Computed values

We ran HSE06 hybrid DFT on the (100) facet of TaNbSn [I4mm, #107] (12.3 Å thick) and found that its vacuum work function is 3.89 eV.